- TiZrHfSe6 in R3, 2D form, number of layers: 1: MACE-MPA-0 (machine-learned potential) (remark: doubtful: it includes the strain energy of another functional's geometry) heat of formation -1.25 eV/atom
- ZrSnSe3S, sheet: LDA (remark: doubtful: it includes the strain energy of another functional's geometry) heat of formation -0.79 eV/atom
- Ga3AlLi4O8 in C2: LDA (remark: doubtful: it includes the strain energy of another functional's geometry) heat of formation -2.39 eV/atom
- MgCdInGa3O8 in R3m: PBE+D3 heat of formation -1.90 eV/atom
- WNb4Ta3 in Pmmm: r2SCAN heat of formation 0.00 eV/atom
- Bi2Sb2STe4Se in Cm: rVV10 (remark: doubtful: it includes the strain energy of another functional's geometry) heat of formation -0.20 eV/atom
- Ga2Al3As5 in Cm: PBEsol (remark: doubtful: it relaxed to a cell whose proportions differ from the given one's by over 8%) heat of formation -0.38 eV/atom
- Co3Cu3Sn2 in Pmm2: PET-OMat-S (machine-learned potential) heat of formation 0.08 eV/atom
- Hg4Cd4TeS3Se4 in R3m: PBE+D3 (remark: doubtful: it includes the strain energy of another functional's geometry) heat of formation -0.37 eV/atom
- Zn5SSe2Te2 in R3m: PBEsol heat of formation -0.55 eV/atom
- MnP-type NiSi in Pnma: PET-OMat-S (machine-learned potential) heat of formation -0.48 eV/atom; vs experimental value: formation enthalpy -85.3 kJ/mol (298 K)
- W2VSi4Ge2 in Cm: PBEsol heat of formation -0.34 eV/atom
- ZrHfS2TeSe in C2: PBEsol heat of formation -0.93 eV/atom
- Sr2AlIn3S8 in Pm: PBE+D3(BJ) (remark: doubtful: it includes the strain energy of another functional's geometry) heat of formation -1.26 eV/atom
- SnPb2S2Te in P3m1: PET-MAD-S 1.6 (machine-learned potential) heat of formation -0.54 eV/atom
- 3R-GaSe: rVV10 heat of formation -0.56 eV/atom; vs experimental value: GaSe (phase not stated): formation enthalpy -38 kcal/mol (298 K)